At the r2SCAN meta-GGA level, CaTm3Mn4Si4 (space group P4mm) (remark: 4f moments left out) shows a magnetic moment per atom of 0.00 μB per atom.
At the r2SCAN meta-GGA level, Sr7Pb3N2 (space group Pmna) shows a magnetic moment per atom of 0.00 μB per atom.
At the r2SCAN+rVV10 level, tetragonal PrVO4 (space group I4_1/amd) shows an E_f of -3.27 eV per atom.
According to r2SCAN+rVV10, the NbBr4(10-1) surface (space group C2/m) has a surface formation energy of 0.16 J m⁻².
According to r2SCAN+U, quasi-harmonic to first order, NiTiF6 (space group R-3) has a r2SCAN+U mean linear CTE at 300 K of 29.7 ppm/°C, an average Grüneisen parameter at 300 K (r2SCAN+U) of 0.56, a product of volumetric thermal expansion coefficient and isothermal bulk modulus at 300 K (r2SCAN+U) of 1.49 MPa/K, a thermal expansion coefficient along the a axis at 300 K (r2SCAN+U) of 46.7 ppm/°C, an αb at 300 K from r2SCAN+U of 46.7 ppm/°C and a linear thermal expansion coefficient αc at 300 K calculated with r²SCAN+U of -4.2 ppm/°C.
At the HSE06 with spin-orbit coupling where it matters, over all directions level, Cu2ZnGeTeS3 (space group Cm) shows an effective mass of electrons of 0.22 m0.
At the r2SCAN meta-GGA level, Mg3Au2Hg (space group P4/mmm) shows an E_f of -0.49 eV per atom.
According to r2SCAN meta-GGA, YCoSn (space group Pnma) has a median-to-maximum ratio of the plasma frequencies along the three principal axes of 0.94, a solar absorptance of a flat surface of 52 %, a daylight transmittance at a film thickness of 200 nm of 0.00 %, a negative of the ratio of the real to the imaginary part of the permittivity at 555 nm of 0.00, a reflectance R at λ = 555 nm of 43 % and a reflectance difference between polarizations at 555 nm of 8 points.
According to r2SCAN meta-GGA, the (10-10) surface of Sc9Al3N2 (space group P-3m1) has an electron work function of 3.51 eV.
At the r2SCAN meta-GGA level, Ti3S (space group Cmcm) shows a root-mean-square Fermi speed ⟨v_F²⟩^(1/2) of 2.35 10⁵ m/s, a plasma energy along the a direction of 2.52 eV, a b-axis plasma frequency of 2.36 eV and a Drude plasma frequency for E ∥ c of 2.53 eV.
At the Meep, on r2SCAN level, Mn8H5 (space group P-4m2) shows an extinction ratio of the wire grid at 365 nm of 22.6 dB and a TM transmittance of the wire-grid polarizer at 365 nm of 65 %.
At the r2SCAN, of the electrons alone, at long wavelengths level, Y2TiO5 (space group Pnma) shows a Δn of 0.170 and an optical refractive index of 2.292.
At the Boltzmann equation in r2SCAN level, ordered Mg0.5Zn0.5S (space group P-4m2) shows an off-diagonal fraction κOD/κL at 300 K (BTE, r2SCAN) of 0.51 %, a r2SCAN anisotropy ratio (max/min) of the lattice thermal conductivity κL at 300 K of 1.26, a κ_lat along the lowest-conductivity axis (T = 300 K, r²SCAN) of 15.1 W/m-K, a mean relative phonon linewidth at 300 K (r2SCAN) of 1.0 % and a mean κ_lat at T = 300 K obtained by solving the phonon Boltzmann equation with r2SCAN force constants of 17.67 W/m-K.
At the r2SCAN+rVV10 level, the Sc5Te3(11-20) surface (space group P6_3/mcm) shows an electron work function of 3.76 eV.
According to r2SCAN, static, by perturbation theory, Lu2(CN2)3 (space group R32) has a largest zero-frequency second-harmonic coefficient d for co-polarized fields of 3.60 pm/V and a static Kurtz–Perry effective NLO coefficient dKP of 2.481 pm/V.
At the r2SCAN meta-GGA level, Fe13Co2 (space group C2/m) shows a magnetic moment per atom of 2.52 μB per atom.